compound	space group	case	method	remark	result
Al₇BN₈	Cm	substitutional Ti on the B site (TiB), chemically ordered alloy	DFT-r2SCAN	the spin is unsure	number of unpaired electrons per defect of charge +1 0.0; number of unpaired electrons per defect of charge 0 1; number of unpaired electrons per defect of charge -1 2; Ti local moment for q = 0 (PAW sphere) 0.84 μ_B; Ti local moment for q = -1 (PAW sphere) 1.52 μ_B
flake-C10 adsorbed on Ir(111)	-	flake-C10: two fused rings of six bare carbon atoms	rev-vdW-DF2	-	d(C_ads–Ir_surf), shortest 2.00 angstrom; longest C-C bond length in the adsorbate 1.52 angstrom
amorphous InGaZnO_x (In/Ga/Zn molar ratio 4/1/1)	-	O atom (bonded to 2 In, 1 Ga and 1 Zn at 1.87 to 2.25 Å), pristine structure from quench run 1	DFT-r2SCAN	such values missed their lab check; a learned potential made the glass	electric quadrupole coupling constant C_Q of the O-17 nucleus -1.60 MHz; EFG asymmetry parameter η 0.53
freestanding HfO₂ membrane with (110) faces and 8 cation layers, derived from the monoclinic P21/c polymorph	-	per face and per 38 Å² cell: 3 O exchanged, each for 2 F	r²SCAN+rVV10	not checked against measurements	average nearest-neighbour bond length in cation plane 1 counted inwards from the surface (mean of upper and lower faces) 2.048 angstrom; average nearest-neighbour bond length in cation plane 2 counted inwards from the surface (mean of upper and lower faces) 2.127 angstrom; average nearest-neighbour bond length in cation plane 3 counted inwards from the surface (mean of upper and lower faces) 2.121 angstrom; average nearest-neighbour bond length in cation plane 4 counted inwards from the surface (mean of upper and lower faces) 2.125 angstrom
diamond-cubic Ge	-	W at an interstitial site (Wᵢ)	DFT-HSE06	a lower state may be missing; a further charge may be stable; this method missed its lab check	lower limit of the stable charge states 0.00 e
gas-phase reaction InH2(nPr) → InH + C3H8	-	-	PBE0-D3(BJ)	not checked against measurements	ΔH‡_298K for a single step 202.2 kJ mol⁻¹; entropy of activation at 298 K and 1 bar (one step) -8 J/(mol K)
Ru (0001), bare	-	reaction HfCl4 → HfCl3* + Cl* at a full inhibitor layer of iodoethane (bound by EtI → C2H4* + I* + ½ H2; 2.5 per nm²), less one molecule per cell,, 1.57 nm² periodic slab, gas held at 10 Pa	transition-state theory on rev-vdW-DF2//r²SCAN+rVV10	not checked against measurements; from a constrained structure, not a true saddle; the product can fall back, so it assumes a further step that takes 1 s; with estimated vibrations	log10 of the net rate per site in s⁻¹ at 150 °C, ignoring competing reactions -0.7; log10 of the net rate per site in s⁻¹ at 250 °C, ignoring competing reactions -0.5; log10 of the net rate per site in s⁻¹ at 350 °C, ignoring competing reactions -0.3
gas-phase dissociative electron attachment e⁻ + tBuCHO → tBu + HCO⁻	-	parent molecule: 2,2-dimethylpropanal	B2GP-PLYP-D3(BJ)//ωB97X-D3(BJ)	not checked against measurements	thermodynamic threshold (T = 0 K) 3.11 eV
zinc-blende InP	-	substitutional Sn on the P site (SnP), 1×10²⁰ cm⁻³ of defects in the -1 charge state, neglecting phonon-carrier scattering	r²SCAN + T-matrix and Boltzmann transport	this method missed its lab check on dopants that give free carriers	average phonon-defect relaxation rate 1/τ at 0.5 THz, mass mismatch only 0.031 ns⁻¹; average phonon-defect relaxation rate 1/τ at 1 THz, mass mismatch only 0.82 ns⁻¹; average phonon-defect relaxation rate 1/τ at 1.5 THz, mass mismatch only 13 ns⁻¹; average phonon-defect relaxation rate 1/τ at 2 THz, mass mismatch only 16 ns⁻¹; average phonon-defect relaxation rate 1/τ at 3 THz, mass mismatch only 7.1 ns⁻¹
Si(110) covered with adsorbed Cl	-	band of the Si-Cl stretch of Cl bonded to Si (one mode per cell) at the reacting site before the step H(g) + Cl* → HCl(g) (at a surface Si atom), cell area 1.3 nm²	rev-vdW-DF2	not checked against measurements	per-cell infrared absorption intensity for light polarized normal to the surface 6.1 km/mol
BCl₃ adsorbate on the (110) face of fluorinated rutile SnO₂, 4.7 terminal F/nm² and 4.7 bridging F/nm²	-	undissociated, 0.78 molecules/nm²	rev-vdW-DF2//r²SCAN+rVV10	not checked against measurements; depends on the slab's thickness; at best metastable, as a reacted form is lower in r2SCAN+rVV10	electronic adsorption energy ΔE_ads, exothermic negative -0.31 eV
gaseous SnMe3(SH)	-	-	PBE0-D3(BJ)	-	R(Sn-C), central atom-ligand 2.139 angstrom; R(Sn-S), central atom-ligand 2.427 angstrom; intrinsic atomic orbital partial charge on the central tin 1.15 e; QTAIM charge on the central Sn 1.61 e
a-InGaZnO₄ obtained at a quenching rate of 3 K ps⁻¹	-	O atom (bonded to 2 In and 2 Ga; 2.87 Å from the defect) at an O vacancy (charge 0; the missing O was bonded to 3 In and 1 Zn; nearest metals Zn at 1.7 Å, In at 1.8 Å, In at 2.6 Å, In at 3.1 Å and In at 3.3 Å)	LAK on r²SCAN geometries	such values missed their lab check; a learned potential made the glass; the sign means little, as η is near 1	electric quadrupole coupling constant C_Q of the O-17 nucleus 1.41 MHz
tetragonal (P42/nmc) Hf₀.₅Zr₀.₅O₂ doped with 6.25 at.% Ti (cation basis)	-	epitaxial constraint: polar phase (111), biaxial strain +2%, orientation of lowest energy for this phase, 1 SQS, Hf₁₅Zr₁₅Ti₂O₆₄	r²SCAN+rVV10	not checked against measurements; the tetragonal cell is distorted, and is tetragonal only on average	average high-frequency dielectric constant ε∞ 4.95
wurtzite AlN with Ge on 18.8% of the cation sites and compensating vacancies on 6.25% of the cation sites	-	stress-free, one quasi-random Al36Ge9N48 cell	DFT-r2SCAN	-	ε⊥^S (static, E ⊥ c) 8.23; low-frequency dielectric constant for E ∥ c, clamped cell 10.11
single Bi adatom on a free-standing pristine 1H-WSe₂ monolayer	-	at the relaxed adatom position	r²SCAN+rVV10	this method missed its lab check	distance from the sheet's mid-plane 4.82 angstrom
aqueous GeCl₂(OH)-OGeH₃ + HF₂⁻ reaction (Ge–O cleavage, GeO₂ cluster model)	-	3 additional explicit water molecules, 1 M etchant, associative mechanism, second alternative to the lowest pathway found	PBE0-D3(BJ)/SMD//B3LYP-D4	this method missed its lab check	activation free energy at 25 °C (largest rise from the reactants or any earlier minimum) 40.3 kJ mol⁻¹
cubic BP	-	substitutional H on the P site (HP), 1×10²⁰ cm⁻³ neutral defects, H displaced from the lattice site after relaxation	r²SCAN + T-matrix and Boltzmann transport	this method missed its lab check	lattice thermal conductivity (T = 300 K, boundary mean free path Λb = 20 nm) 24.2 W m⁻¹ K⁻¹; lattice thermal conductivity (T = 300 K, boundary mean free path Λb = 100 nm) 49.0 W m⁻¹ K⁻¹; lattice thermal conductivity (T = 300 K, boundary mean free path Λb = 1000 nm) 84.7 W m⁻¹ K⁻¹
Si(001)-2×1 surface with a single subsurface Ge atom beneath the reactive site, otherwise clean	-	reaction SiH2* → SiH* + H* (decomposition of an adsorbed fragment; the group's H moves to a surface Si atom that is bonded to its site) bridging neighbouring atoms of two dimers in one row (Si and Si), 2.36 nm² surface cell	HSE06-D3(BJ)//r²SCAN+rVV10	not checked against measurements; a state with two lone dangling bonds may have a lower, spin-polarized form	energy of reaction 0.30 eV
the gas-phase dissociative ionization e⁻ + C3H8 → iPr + H⁺ + 2 e⁻	-	parent molecule: propane	PBE0-D3(BJ)//ωB97X-D3(BJ)	-	thermodynamic threshold (T = 0 K) 17.60 eV
first transition state in the aqueous cleavage of the B-N bond of B(OH)2-NHB(NH2)2 (a cluster model of boron nitride) by acid hydrolysis with H3O⁺	-	3 further explicit waters, etchant at 1 mol/L, associative path; at this point: B-O forms	ωB97M-V/SMD//B3LYP-D4	-	B(central)–N(leaving) Wiberg index 0.70; charge of the central B in Knizia's intrinsic atomic orbital scheme 0.89 e; net atomic charge of the leaving N from IAO population analysis -0.70 e; Wiberg bond index of the forming B–O bond 0.25
MoO₂Cl₂(ads) → MoOCl₂(ads) + O(ads) on Mo(110) at a Cl precoverage of 5.3 nm⁻²	-	surface cell area 1.12 nm²	rev-vdW-DF2	this method missed its lab check on clean surfaces' barriers; the layer rearranges into a higher form than its reference, and a lower one may exist	transition-state energy relative to the gas-phase reactant -3.40 eV; change in transition-state energy from the clean surface, with both energies relative to the gas 1.30 eV
vacant O site near the interface of amorphous Al₂O₃ on bixbyite-phase In₂O₃(001)	-	in the bixbyite In₂O₃ region, d = 0.0 Å from interface 1	DFT-HSE06	one site in one model; one charge is only metastable; this method missed its lab check	(+2/+1) charge-transition level measured from the valence-band top of bixbyite In₂O₃ 2.65 eV
rock-salt TaC	-	substitutional Sn on the Ta site (SnTa)	DFT-r2SCAN	not checked against measurements	one third of the trace of the isotropic elastic dipole tensor, Tr(P)/3 (positive if the defect expands the lattice) 8.9 eV